{"formula": "AgAu5In4Sb4", "sg": "P-1", "case": "biaxially strained by +1% in the (100) plane", "xc": "r2SCAN", "volume [Å³/atom]": 24.4}
{"formula": "Ta4Os2NiPdSn4", "sg": "I-4", "case": "biaxially strained by +1.5% in the (001) plane", "xc": "PET-OMat-S+D3(BJ) (machine-learned potential)", "energy relative to the unstrained cell [meV/atom]": 6.501, "mean in-plane stress, positive in tension [GPa]": 3.557}